Task: estimate the LAK on r²SCAN geometries result for an O atom (bonded to 4 In; 2.44 Å from the defect) at an O vacancy holding two H (charge 0; as two H on metals; the missing O was bonded to 3 In and 1 Ga; nearest metals In at 2.2 Å, In at 2.2 Å, In at 2.2 Å, Ga at 2.3 Å and In at 3.1 Å) in amorphous phase of In-Ga-Zn-O with 4:1:1 cation stoichiometry (remark: such values missed their lab check; a learned potential made the glass).
Answer: NQCC C_Q for ¹⁷O 2.14 MHz

Q: What does r²SCAN give for H interstitial in amorphous In-Ga-O (In:Ga = 1:5) (N = 180 atoms, sample 8) (remark: a learned potential made the glass; the activation energy is too high, to judge by measurements)?
A: The percolation barrier for migration, referenced to the deepest site, charge +1 is 1.38 eV.

Q: What does RPBE//rev-vdW-DF2 give for the surface reaction AlBrI* → AlI* + Br* on the Al-terminated γ-TiAl(110) surface?
A: The activation energy from the adsorbed reactant is 0.30 eV.

Task: estimate the r²SCAN+rVV10 on r²SCAN geometries result for an extra K atom in amorphous In2O3 (charge +1, mean over cells) (remark: not checked against measurements; a learned potential made the glass).
Answer: Em (10 Å, from lowest-energy site) 3.09 eV

Q: What does ωB97M-V//ωB97X-D3(BJ) give for the gas-phase dissociative electron attachment e⁻ + RhCp(C2Me2) → Rh(C2Me2)⁻ + Cp (C2Me2: 2-butyne) (remark: not checked against measurements)?
A: The thermochemical onset at 0 K is 3.38 eV.

Task: estimate the transition-state theory with Eckart tunneling on ωB97M-V//ωB97X-D3(BJ) result for the gas-phase silylation reaction TiI₄ + SiH₂Cl₂ → Ti(SiHCl₂)I₃ + HI (remark: not checked against measurements).
Answer: log10(k∞/cm³ molecule⁻¹ s⁻¹) at 100 °C -39.6, log10(k∞/cm³ molecule⁻¹ s⁻¹) at 200 °C -34.1, log10(k∞/cm³ molecule⁻¹ s⁻¹) at 300 °C -30.5 and log10(k∞/cm³ molecule⁻¹ s⁻¹) at 400 °C -28.0

Task: estimate the ωB97M-V//r²SCAN+rVV10 result for N₂O on an unpassivated Si(100) wafer surface, p(2×2) with buckled dimers (molecular adsorbate, areal density 0.85 nm⁻²) (remark: the same calculation in r2SCAN+rVV10 missed its lab check; at best metastable, as a reacted form is lower in r2SCAN+rVV10).
Answer: adsorption energy (negative if bound) -1.18 eV

Q: What does LC-ωPBE-D3(BJ)/SMD//B3LYP-D4 give for the aqueous cleavage of the Si-O bond of Si(CH3)3-OSiH3 (a cluster model of a low-k organosilicate) by water (helped by NH4⁺) (reactants plus 3 explicit H2O, etchant conc. 1 M, direct non-adduct route) (remark: this method missed its lab check)?
A: The maximum Gibbs energy rise from the reactants or any minimum to a later transition state at 25 °C is 122.2 kJ/mol and the log10 k (Eyring, per bond, k in s⁻¹, 25 °C, 1 M etchant) is -8.6.

Task: estimate the optB86b-vdW on r²SCAN geometries result for lithium at the aluminum position in AlRu (Pm3̄m) (chemical potentials bounded by the elemental phases or spontaneous vacancy formation, competing compounds not considered) (remark: not checked against measurements).
Answer: Li impurity formation energy in the Ru-rich limit, referenced to bulk Li 1.19 eV and Li impurity formation energy in the Al-rich limit, referenced to bulk Li 2.45 eV

Task: estimate the r²SCAN ΔSCF on r²SCAN+rVV10 geometries result for a C atom (bonded to 3 H and N; one of 2 alike) of intact adsorbed HNMe2 on hydroxylated m-HfO₂(1̄11) with terminal and bridging OH coverages of 2.3 and 2.3 nm⁻² (coverage = 0.76/nm2) (remark: not checked against measurements).
Answer: core-level C 1s binding-energy shift (relative to C bonded to 3 H and N in gaseous HNMe2) -0.79 eV, initial-state part of the C 1s shift (relative to C bonded to 3 H and N in gaseous HNMe2) 0.58 eV and final-state (screening) part of the C 1s shift (relative to C bonded to 3 H and N in gaseous HNMe2) -1.37 eV

Task: estimate the HSE result for an adatom of H on the Se face on free-standing monolayer WSSe (Janus 2H) (remark: the same atoms are lower as another defect; such sites, shapes and spins missed their lab check).
Answer: μ_spin, net, at charge +1 0.0 Bohr magnetons, d(H–W) to the nearest neighbour at q = +1 1.76 Å, vertical distance of H above the outermost atomic plane, charge +1 0.10 Å, net Bader charge of H in the +1 charge state -0.06 e, μ_spin, net, at charge 0 1 Bohr magnetons and d(H–Se) to the nearest neighbour at q = 0 1.56 Å

Task: estimate the HSE06 on r²SCAN geometries result for an O atom (bonded to 1 In, 1 Ga and 2 Zn; 2.94 Å from the defect) at an O vacancy (charge 0; the missing O was bonded to 1 In and 3 Zn; nearest metals Zn at 1.6 Å, Zn at 1.8 Å, In at 1.9 Å, Zn at 2.5 Å and Ga at 3.3 Å) in InGaZnO₄ (amorphous) (remark: such values missed their lab check; a learned potential made the glass).
Answer: NQCC C_Q for ¹⁷O 3.32 MHz

Q: What does HSE06 on r²SCAN geometries give for Li_Zn at the (0001) I1 stacking fault in ZnO (P6₃mc) (q = -1) (remark: not checked against measurements)?
A: The dopant segregation energy at the site closest to the fault plane, taken from the side of the polar fault with the lower dopant energy, negative values meaning segregation is favored is 0.071 eV and the minimum segregation energy over sites near the planar fault, for the side of the polar fault on which the defect has the lower energy, negative if bound to the fault is -0.006 eV.

Q: What does r²SCAN+rVV10 give for wurtzite-type Al₀.₇₅Sc₀.₂₅N with lanthanum substituted on 4.17% of the cation sites (cell and ions relaxed to zero stress, one Al₃₄Sc₁₂La₂N₄₈ SQS cell, single ferroelectric domain) (remark: not checked against measurements)?
A: The e33 is 2.05 C/m2, the e31 is -0.68 C/m2, the e15 is -0.38 C/m2 and the effective thin-film piezoelectric coefficient e31,f is -1.69 C/m2.

Q: What does RPBE//rev-vdW-DF2 give for the elementary step cyclo[CH₂CH₂CH₂CH₂CH]* → cyclo[CH₂CH₂CH₂CHCH]* + H* on the Mo(321) surface (remark: not checked against measurements)?
A: The reaction energy for separately adsorbed reactants and products is -0.29 eV.

Q: What does HSE06 on r²SCAN geometries give for an O atom (neighbours Ga at 1.85 Å (which has 4 O), In at 2.15 Å (6 O), In at 2.18 Å (6 O); 3.21 Å from the defect) at an O vacancy (charge 0; the missing O was bonded to 2 In and 1 Ga; nearest metals Ga at 1.6 Å, In at 1.9 Å, In at 2.6 Å, In at 3.5 Å and In at 3.7 Å) in amorphous phase of In-Ga-Zn-O with 3:1:1 cation stoichiometry (remark: such values missed their lab check; a learned potential made the glass; it may ionize in a larger cell)?
A: The NQCC C_Q for ¹⁷O is 3.27 MHz and the EFG asymmetry parameter η is 0.84.

Q: What does r²SCAN on r²SCAN+rVV10 geometries give for an N atom (in F2N; bonded to 2 F, and to C of the surface) of reacted NF3 (split into CH3F2N (with CH3 from the slab, with no bond to the surface) and F (on Si)) on α-cristobalite SiO₂(101) surface with 2.4 OSi(CH3)3 and 2.4 OH groups per nm² (coverage = 0.61/nm2) (remark: one of several forms of this termination; other products may be lower; less sure, as electrons probably drifted into a level that the hole pulls down)?
A: The Bader charge on N in the core-hole state, including the charge of the hole is 0.06 e and the extra electrons in the adsorbate's Bader volumes with the core hole relative to the ground state (overestimate of charge transfer) is 0.42.

Task: estimate the RPBE-D3//r²SCAN+rVV10 result for SiH2(NEt2)2 adsorbed on β-Si3N4(0001) with 6.0 NH2 and 6.0 NH per nm² (molecular adsorbate, areal density 0.67 nm⁻²) (remark: not checked against measurements).
Answer: adsorption energy (negative if bound) -0.75 eV

Task: estimate the LAK on r²SCAN geometries result for an O atom (bonded to 2 In and 1 Ga; 3.05 Å from the defect) at interstitial H (charge -1; as a hydroxyl; nearest metals Ga at 2.4 Å, In at 2.6 Å, In at 2.7 Å, Zn at 3.3 Å and In at 3.6 Å) in amorphous phase of In-Ga-Zn-O with 3:1:2 cation stoichiometry (remark: such values missed their lab check; a learned potential made the glass; it may ionize in a larger cell; metals trap two of the electrons, and in HSE06 such forms are almost never as stable as charge +1).
Answer: NQCC C_Q for ¹⁷O 4.21 MHz

Q: What does r²SCAN+rVV10 give for the reaction HfCp2Cl2 → Hf(C5H5)2Cl* + Cl* (HfCp2Cl2 = dichlorobis(cyclopentadienyl)hafnium) on bare Ru(0001) (1.01 nm² cell) (remark: this method missed its lab check on barriers; a higher saddle may lie on the way; other bonds change too)?
A: The apparent barrier (transition state vs. separated reactants) is -2.25 eV and the greatest barrier out of a local minimum on the reaction path is 0.02 eV.

Task: estimate the r²SCAN ΔSCF on r²SCAN+rVV10 geometries result for a surface Co atom (bonded to 7 Si, and to C of the adsorbate; 0.7 Å below the adsorbate-free surface's top heavy atom) beside intact adsorbed CO2 on clean Si-Co-Si trilayer-terminated CoSi₂(111) (coverage = 0.91/nm2) (remark: its lab check passed, but had no case like this).
Answer: Co 2p3/2 relative binding energy (substrate line set to zero) 0.35 eV, Co 2p3/2 core-level shift excluding final-state screening, relative to the same line of the substrate 0.36 eV and final-state relaxation term in BE(Co 2p3/2) − BE(substrate Co 2p3/2) -0.01 eV

Task: estimate the ωB97M-V//PBE0-D3(BJ) result for the gas-phase reaction [CdMe2]2 → 2 CdMe2 (remark: not checked against measurements; the dimer is a loose pair).
Answer: dissociation enthalpy at 298 K 8.8 kJ/mol, reaction Gibbs free energy at 298 K and 1 bar -21 kJ/mol, reaction Gibbs free energy at 500 K and 1 bar -47 kJ/mol and reaction Gibbs free energy at 700 K and 1 bar -73 kJ/mol

Task: estimate the HISS + transition-state theory with a kT/h prefactor result for an S vacancy near the interface of amorphous HfO2 on monolayer MoS2 (1.5 Å into the monolayer MoS2 from interface 1, total charge 0, reaction: the S vacancy + H2 → 2 H on its cations) (remark: one path at one site in one model; a lower spin state wasn't relaxed; not checked against measurements).
Answer: log10 k_−1 (k_−1 in s⁻¹, reverse step, ZPE-corrected) at 125 °C 2.7 and log10 k_−1 (k_−1 in s⁻¹, reverse step, ZPE-corrected) at 400 °C 7.1

Task: estimate the r²SCAN-D4//ωB97X-D3(BJ) result for the TeOF + O⁺ + 2e⁻ channel in the electron ionization of gas-phase TeO₂F (remark: not checked against measurements).
Answer: thermochemical onset at 0 K 16.36 eV

Q: What does r²SCAN+rVV10 give for a short-circuited Pt(001)/PbTiO₃(001)/Pt(001) capacitor with a tetragonal P4mm film (17 cation planes thick, ending in TiO2, fcc Pt strained to fit the film, abrupt single-domain model, with Zr in place of all the outermost cations at its top interface, polarized toward the top interface, at the interface that the polarization points toward) (remark: not checked against measurements)?
A: The surface density of contacts between the film's Zr and the electrode's Pt is 26.6 per nm², the shortest contact distance between film Zr and electrode Pt atoms is 3.07 Å and the avg. contact length, film Zr to electrode Pt is 3.07 Å.

Q: What does optB88-vdW//rev-vdW-DF2 give for dissociation of adsorbed CH₂OH into HCHO* and H* on Al-terminated Al₃Ta(110) (remark: the same calculation in rev-vdW-DF2 missed its lab check)?
A: The activation energy from the adsorbed reactant is 0.62 eV.

Q: What does RPBE give for the Σ25 (430)[001] symmetric tilt grain boundary in CsCl-type IrAl (remark: not checked against measurements; a lower structure may exist; may depend on the cell's size)?
A: The work of separation per unit area is 2.47 J/m2.

Q: What does transition-state theory on rev-vdW-DF2//r²SCAN+rVV10 give for the reaction MoCl5 → MoCl4* + Cl* (with one of the surface's O pulled off it and onto the Mo in the product's settled form) on a-Ta₂O₅ (4.7 OH/nm²) (1.27 nm² supercell, gas pressure 10 Pa) (remark: this method missed its lab check on sticking probabilities; a higher saddle may lie on the way; an upper limit; includes a surface proton's move; no saddle was found; one patch of a glass that a learned potential made; other bonds change too; the slab has a lower form)?
A: The log10 of the net rate per site in s⁻¹ at 150 °C, ignoring competing reactions is 4.2, the log10 of the net rate per site in s⁻¹ at 250 °C, ignoring competing reactions is 4.1, the log10 of the net rate per site in s⁻¹ at 350 °C, ignoring competing reactions is 4.0 and the log10 of the net rate per site in s⁻¹ at 450 °C, ignoring competing reactions is 2.1.

Q: What does CCSD(T)//ωB97X-D3(BJ) give for the gas-phase dissociative electron attachment e⁻ + PEt3 → PEt2⁻ + C2H5 (remark: not checked against measurements)?
A: The thermochemical onset at 0 K is 2.21 eV.

Task: estimate the LAK on r²SCAN geometries result for an O atom (bonded to 2 In and 1 Ga; 2.70 Å from the defect) at interstitial H (charge -1; as a hydroxyl; nearest metals In at 2.6 Å, In at 2.7 Å, In at 2.8 Å, In at 2.8 Å and Zn at 3.1 Å) in amorphous phase of In-Ga-Zn-O with 4:2:3 cation stoichiometry (remark: such values missed their lab check; a learned potential made the glass; it may ionize in a larger cell; metals trap two of the electrons, and in HSE06 such forms are almost never as stable as charge +1; includes a lasting rearrangement of the glass).
Answer: NQCC C_Q for ¹⁷O 4.75 MHz

Q: What does LAK on r²SCAN geometries give for Si-site-doped SiGe (F-43m) with 3.7×10²⁰ Sn atoms per cm³ (1.56% of that sublattice) (ordered alloy, periodically repeated neutral dopants, lattice constants fixed at the undoped r2SCAN values, no SOC) (remark: not checked against measurements)?
A: The conduction electron group velocity as a fraction of the undoped band's at the filling level for one electron per dopant atom, corrected for folding by the dopant superlattice is 1, the conduction-band unfolding weight at the nominal Fermi energy for one electron per impurity is 99 %, the fraction of conduction-band weight on tin at the level one electron per dopant would fill to is 0.8 % and the contribution of the replaced host atom to the conduction band before doping, at the Fermi level for one electron per dopant is 0.7 %.

Task: estimate the r²SCAN+rVV10//rev-vdW-DF2 result for the reaction SiCl3F* → SiCl3* + F* on Ni-terminated δ-Ni2Si(100) (axes b < a < c) (remark: not checked against measurements).
Answer: reaction energy for separately adsorbed reactants and products -0.18 eV